## Pb2ZrTiO6 (lead zirconate titanate 50/50) (space group R3m), substitutional Ba impurity at the Pb site (BaPb), at the 3a Wyckoff position with 9 O nearest neighbours, average distance 2.77 Å
DFT-HSE06 results
remark: this charge state isn't settled
d_min(Ba–O), q = +4: 2.70 angstrom
Ba dopant offset from the lattice site at q = +4: 0.34 angstrom
d_min(Ba–O), q = 0: 2.77 angstrom
Ba dopant offset from the lattice site at q = 0: 0.29 angstrom